orthorhombic Na₃BaCa₂Sb₂Bi in Amm2 was studied in DFT-HSE06, where its ρ_calc equals 4.326 g/cm^3, its avg. NN distance rNN equals 3.203 Å, its length of lattice vector a equals 4.855 Å, its b equals 14.48 Å, its unit-cell parameter c equals 8.067 Å and its mean separation ⟨d⟩ between barium and its 15 closest neighbors equals 3.850 Å.
rhombohedral lithium hexafluoroantimonate (LiSbF₆) in R3̄ was studied in PBEsol+D3(BJ), where its calculated band gap Eg equals 5.23 eV.
A Hg-on-Zn substitution (site 2 of 2) in tetragonal ZrPd₅Zn₄ in P4/mmm (on 1 of 16 sublattice sites) was studied in r²SCAN-L, where its density of states N(E) averaged over approximately EF ± 0.4 eV equals 0.443 states/eV per atom.
Within DFT-PBEsol, hexagonal Nb₂GaN in P6₃/mmc is found to have a formation energy per atom of -0.82 eV per atom.